Calculated properties

## Ti3MoCo2SiGe2 (Pm)
SevenNet-0 (machine-learned potential) results
remark: doubtful: the cell and its end members may not have kept one structure
energy of mixing from Ti3MoCo2Si3 and Ti3MoCo2Ge3 in the Amm2 structure: -1.425 meV/atom